Simulation summary

With harmonic transition-state theory on rev-vdW-DF2, we obtain for BH$_{2}$F* → BH$_{2}$* + F* on Rh(111) (remark: this method missed its lab check on barriers; the path may rise further; only an estimate, as no saddle converged) a log₁₀ of the forward rate constant k$_{f}$ (s⁻¹) at 200 °C of 12.2, a log₁₀ of the forward rate constant k$_{f}$ (s⁻¹) at 300 °C of 12.2, a log₁₀ of the forward rate constant k$_{f}$ (s⁻¹) at 400 °C of 12.2, a lg(k$_{rev}$/s⁻¹) at 300 °C, site-normalised, unit coverages of 8.6 and a log₁₀ of the surface reaction probability per collision from the gas phase at 300 °C of -0.8. Calculations on SiHCl$_{3}$* → SiCl$_{3}$* + H* on Mo(321) with harmonic transition-state theory on r²SCAN+rVV10//rev-vdW-DF2 (remark: the same calculation in rev-vdW-DF2 missed its lab check on barriers; the path may rise further; it probably has a faster way to split; only an estimate, as no saddle converged; further bonds break past the saddle) yield a log₁₀ of the forward rate constant k$_{f}$ (s⁻¹) at 200 °C of 10.6, a log₁₀ of the forward rate constant k$_{f}$ (s⁻¹) at 300 °C of 10.8, a log₁₀ of the forward rate constant k$_{f}$ (s⁻¹) at 400 °C of 11.0, a lg(k$_{rev}$/s⁻¹) at 300 °C, site-normalised, unit coverages of -0.3 and a log₁₀ of the surface reaction probability per collision from the gas phase at 300 °C of 0.0. With harmonic transition-state theory on RPBE//rev-vdW-DF2, we obtain for the elementary step *SiN → *N + *Si on Ru(10$\bar{1}$5) a log₁₀ of the forward rate constant k$_{f}$ (s⁻¹) at 200 °C of 5.0, a log₁₀ of the forward rate constant k$_{f}$ (s⁻¹) at 300 °C of 6.4, a log₁₀ of the forward rate constant k$_{f}$ (s⁻¹) at 400 °C of 7.4 and a lg(k$_{rev}$/s⁻¹) at 300 °C, site-normalised, unit coverages of 0.8. With harmonic transition-state theory on rev-vdW-DF2, we obtain for the reaction Ir(cyclo[CCH2CH2CHCHCH2CH2CH])* → Ir* + cyclo[CCH2CH2CHCHCH2CH2CH]* on Ir(111) precovered with 3.9 O per nm² (1.03 nm² cell) (remark: this method missed its lab check on clean surfaces' barriers; the saddle has no imaginary mode on a rigid slab; the layer rearranges into a higher form than its reference, and a lower one may exist; the barrier may be too low, as DFT didn't follow the whole path; DFT didn't follow the whole path) a log₁₀ of the forward rate constant k$_{f}$ (s⁻¹) at 200 °C of -8.0, a log₁₀ of the forward rate constant k$_{f}$ (s⁻¹) at 300 °C of -4.3, a log₁₀ of the forward rate constant k$_{f}$ (s⁻¹) at 400 °C of -1.6 and a lg(k$_{rev}$/s⁻¹) at 300 °C, site-normalised, unit coverages of 1.7.